Formula, Space group, System, Method, "Shortest Pd–Si bond length, q = +2 [Å]", Displacement of Pd from the lattice site in charge state +2 [Å], "Shortest Pd–Si bond length, q = +1 [Å]", Displacement of Pd from the lattice site in charge state +1 [Å], "Shortest Pd–Si bond length, q = 0 [Å]", Displacement of Pd from the lattice site in charge state 0 [Å]
3C-carborundum, F-43m, substitutional Pd on the C site, DD-RSH-CAM, 2.22, 0.00, 2.25, 0.39, 2.26, 0.47